Task: estimate the r²SCAN+rVV10 result for Rb2AgVS4 [Fddd].
Answer: principal component of the electric field gradient at the rubidium site 1.65 ×10²¹ V/m², η$_Q$(Rb) 0.09, Rb NQCC (absolute value) 5.32 MHz, frequency of the uppermost Rb NQR line 2.66 MHz, principal component of the electric field gradient at the silver site -5.58 ×10²¹ V/m² and η$_Q$(Ag) 0.22

Q: What does r2SCAN meta-GGA give for Nb$_3$Ba$_4$O$_{12}$ [P6$_3$mc]?
A: The volume per atom is 14.9 A^3/atom.